We ran N12 on the (001) surface of TaNb2W8 (space group C2/m) (20.6 Å film) and found that its work function is 3.53 eV.

When a neutral Pd vacancy in PdAu3Al (space group C2/m) (30-atom cell) is calculated with r2SCAN meta-GGA, the mean outward shift of the defect site's first shell of neighbours is -0.046 Å and the largest shift of a host atom is 0.207 Å.

We ran rVV10 on Au2Sb(0001) (space group No. 194) (12.8 Å thick film) and found that its density of states within about 0.2 eV of the Fermi level is 0.454 states/eV per atom.

We ran HSE06 hybrid DFT on ordered In0.5Al0.5N(010) (space group No. 33) (6.6 Å thick film) and found that its theoretical band gap is 2.44 eV. Experiment gives In0.5Al0.5N (alloy, wurtzite, P63mc) an optical gap of 2.56 eV (film, sputtered on sapphire, degenerate n-type 10^20-10^21 cm-3, Burstein-Moss shifted).

We ran HSE12 on a neutral vacancy on the Se sublattice (site 2 of 4) in HfZr2TaSe8 (space group No. 10) (24-atom supercell) and found that its density of states within about 0.4 eV of the Fermi level is 0.187 states/eV per atom.

When Ni3In2Se2 (space group R-3m) is calculated with PBEsol+DMFT, the largest lasting moment of a d shell in the paramagnet is 0.070 μB and the largest instantaneous moment of a d shell is 0.980 μB.

When FeOs2RuAl8 (space group Pm) is calculated with r2SCAN+rVV10 (remark: doubtful: it includes the strain energy of another functional's geometry), the energy of formation is -0.47 eV/atom.

We ran r2SCAN meta-GGA on Pd3Bi2S2 (space group No. 199) and found that its density of states within about 0.4 eV of the Fermi level is 0.255 states/eV per atom.